Formula; Symmetry; System; Method; DFT-r2SCAN adsorption energy of atomic hydrogen [eV]
(1 1 0) Sc2ZrN3 surface; #139; slab: large; r2SCAN; -0.07